First-principles data

Task: estimate the BLYP result for Pd3Bi [Pmmn] (remark: doubtful: it includes the strain energy of another functional's geometry).
Answer: ΔEf -0.10 eV per atom